{"compound": "ordered Hf0.5Zr0.25Ti0.25Se2", "space_group": "P1", "system": "Cl replacing Se (Cl_Se) (site 4 of 8), 1 in 16", "method": "rev-vdW-DF2", "substitution energy [eV]": -0.71}
{"compound": "TiMnSb (100) surface", "space_group": "P4/nmm", "system": "6.1 Å film", "method": "r2SCAN", "remark": "doubtful", "DOS within ~0.2 eV of EF [states/eV per atom]": 0.486, "electron spin polarization in an energy window around EF [%]": 5.08, "maximum site-projected spin moment [Bohr magnetons]": 2.610}
{"compound": "Sc2NiIn2Sn4 (110) surface", "space_group": "Cmmm", "system": "12.4 Å film", "method": "LDA", "remark": "doubtful: it includes the strain energy of another functional's geometry", "γ_surf [J/m²]": 1.08}
{"compound": "BiIn3Se6", "space_group": "P2_1/m", "system": "Pb replacing In (Pb_In) (site 2 of 3), 1 in 12", "method": "r2SCAN+rVV10", "remark": "doubtful: it includes the strain energy of another functional's geometry", "substitution energy [eV]": 1.03}